DFT results

A Si atom (bonded to 3 H and Si) of intact adsorbed Si2H6 on HfO$_{2}$(-111) (monoclinic, clean surface) (surface coverage 0.76 nm⁻²) was studied in r2SCAN ΔSCF on r2SCAN+rVV10 geometries (remark: its lab check passed, but had no case like this; at best metastable, as a reacted form is lower), where its core-level Si 2p3/2 binding energy (from the vacuum level of the adsorbate-free surface, calibrated to one measured line) equals 104.87 eV.
A surface Si atom (bonded to Si and 2 Ge, and to O of the adsorbate; 0.6 Å below the adsorbate-free surface's top heavy atom) beside intact adsorbed O2 on buckled-dimer Si$_{0.5}$Ge$_{0.5}$(100)p(2×2) surface without adsorbates (surface coverage 0.82 nm⁻²) was studied in PBEsol ΔSCF on r2SCAN+rVV10 geometries (remark: one random arrangement of the alloy; at best metastable, as a reacted form is lower), where its core-level Si 2p3/2 binding energy (from the vacuum level of the adsorbate-free surface, calibrated to one measured line) equals 104.59 eV and its core-level Si 2p3/2 binding-energy shift (relative to the substrate's own line) equals 0.30 eV.
Within r2SCAN ΔSCF on r2SCAN+rVV10 geometries, a Si atom (in SiH3; bonded to 3 H, and to O of the surface) of the adsorbed product of the step O-H* + SiH3(NiPr2) → O-SiH3* + HNiPr2 on α-quartz SiO2(0001) with 9.7 geminal silanols per nm² (coverage 0.70 per nm²) (remark: its lab check passed, but had no case like this; the product may have lower forms) is found to have a core-level Si 2p3/2 binding energy (from the vacuum level of the adsorbate-free surface, calibrated to one measured line) of 107.37 eV, a core-level Si 2p3/2 binding-energy shift (relative to the substrate's own line) of -1.32 eV, an initial-state part of the Si 2p3/2 shift (relative to the substrate's own line) of -1.45 eV and a final-state (screening) part of the Si 2p3/2 shift (relative to the substrate's own line) of 0.13 eV.
A Si atom (in Cl5Si2; bonded to 3 Cl and Si) of the adsorbed product of the step O-H* + Si2Cl6 → O-Si(SiCl3)Cl2* + HCl (SiCl3 = trichlorosilyl) on Ge(100)-2×1 surface saturated with H–Ge–Ge–OH dimers, all oriented the same way within a row (surface coverage 0.78 nm⁻²) was studied in PBEsol ΔSCF on r2SCAN+rVV10 geometries (remark: its lab check passed, but had no case like this; the product may have lower forms), where its core-level Si 2p3/2 binding energy (from the vacuum level of the adsorbate-free surface, calibrated to one measured line) equals 107.72 eV.
A surface Si atom (bonded to H and 2 Si, and to C of the adsorbate; 1.6 Å below the adsorbate-free surface's top heavy atom) beside reacted C2H4 (inserted into a surface Si-Si bond) on Si(100)-2×1 surface saturated with H–Si–Si–NH$_{2}$ dimers, all oriented the same way within a row (surface coverage 0.85 nm⁻²) was studied in HSE06 ΔSCF on r2SCAN+rVV10 geometries (remark: other products may be lower), where its core-level Si 2p3/2 binding energy (from the vacuum level of the adsorbate-free surface, calibrated to one measured line) equals 103.84 eV and its core-level Si 2p3/2 binding-energy shift (relative to the substrate's own line) equals 0.48 eV.
A Si atom (bonded to 2 H and 2 N, and to O of the surface) of intact adsorbed SiH2(NEt2)2 on hydroxyl-covered monoclinic ZrO$_{2}$(-111) with a bridging OH density of 4.5 × 10¹⁴ cm⁻² (surface coverage 0.75 nm⁻²) was studied in HSE06 ΔSCF on r2SCAN+rVV10 geometries (remark: its lab check passed, but had no case like this; a bond of the surface opens), where its core-level Si 2p3/2 binding energy (from the vacuum level of the adsorbate-free surface, calibrated to one measured line) equals 105.82 eV.
Within r2SCAN ΔSCF on r2SCAN+rVV10 geometries, a surface Si atom (bonded to 3 N, and to F of the adsorbate; 0.4 Å below the adsorbate-free surface's top heavy atom) beside intact adsorbed hexafluorobutadiene on bare β-Si3N4(0001) (coverage 0.67 per nm²) (remark: its lab check passed, but had no case like this; the surface is metastable, as it has a lower form; at best metastable, as a reacted form is lower) is found to have a core-level Si 2p3/2 binding energy (from the vacuum level of the adsorbate-free surface, calibrated to one measured line) of 108.91 eV, a core-level Si 2p3/2 binding-energy shift (relative to the substrate's own line) of 2.10 eV, an initial-state part of the Si 2p3/2 shift (relative to the substrate's own line) of 2.04 eV and a final-state (screening) part of the Si 2p3/2 shift (relative to the substrate's own line) of 0.06 eV.
Within PBEsol ΔSCF on r2SCAN+rVV10 geometries, a surface Si atom (bonded to 4 Ni and Si, and to O of the adsorbate; level with the adsorbate-free surface's top heavy atom) beside intact adsorbed Si(OEt)4 on clean NiSi(010) surface (indexed in Pnma with b as the shortest axis) (surface coverage 0.44 nm⁻²) (remark: its lab check passed, but had no case like this; the thin slab distorts; the surface is metastable, as it has a lower form) is found to have a core-level Si 2p3/2 binding energy (from the Fermi level, calibrated to one measured line) of 100.25 eV and a core-level Si 2p3/2 binding-energy shift (relative to the substrate's own line) of 0.48 eV.
Within RPBE ΔSCF on r2SCAN+rVV10 geometries, a surface Si atom (bonded to 3 Ti, and to O of the adsorbate; 0.1 Å above the adsorbate-free surface's top heavy atom) beside reacted SO2 (split into 2 × O (on Si and Ti) and S (on Si and Ti)) on clean C54 TiSi$_{2}$(001) surface (surface coverage 0.64 nm⁻²) (remark: its lab check passed, but had no case like this; the thin slab distorts; the surface is metastable, as it has a lower form; other products may be lower) is found to have a core-level Si 2p3/2 binding energy (from the Fermi level, calibrated to one measured line) of 100.04 eV and a core-level Si 2p3/2 binding-energy shift (relative to the substrate's own line) of 0.96 eV.
Within r2SCAN ΔSCF on r2SCAN+rVV10 geometries, a Si atom (in Cl3Si; bonded to 3 Cl, and to O of the surface) of the adsorbed product of the step Si2Cl6 → SiCl3* + SiCl3* (SiCl3 = trichlorosilyl) on clean (110) face of TiO$_{2}$ in the rutile structure (surface coverage 0.87 nm⁻²) (remark: its lab check passed, but had no case like this; the product may have lower forms) is found to have a core-level Si 2p3/2 binding energy (from the vacuum level of the adsorbate-free surface, calibrated to one measured line) of 108.81 eV.
Within RPBE ΔSCF on r2SCAN+rVV10 geometries, a surface Si atom (bonded to 3 Co and Si, and to Br and Ti of the adsorbate; level with the adsorbate-free surface's top heavy atom) beside reacted TiBr4 (split into Br3Ti (on Co and Si) and Br (on Co and Si)) on pristine CoSi$_{2}$(111) terminated by a complete Si–Co–Si triple layer (surface coverage 0.91 nm⁻²) (remark: its lab check passed, but had no case like this; other products may be lower) is found to have a core-level Si 2p3/2 binding energy (from the Fermi level, calibrated to one measured line) of 99.58 eV and a core-level Si 2p3/2 binding-energy shift (relative to the substrate's own line) of 0.08 eV.
A Si atom (in a molecule with no bond to the surface; bonded to N and 3 C) of intact adsorbed SiMe3(NEt2) on (0001)-oriented α-Al$_{2}$O$_{3}$ with its surface hydroxylated to 15.3 bridging OH per nm² (surface coverage 0.73 nm⁻²) was studied in PBEsol ΔSCF on r2SCAN+rVV10 geometries (remark: its lab check passed, but had no case like this), where its core-level Si 2p3/2 binding energy (from the vacuum level of the adsorbate-free surface, calibrated to one measured line) equals 105.12 eV.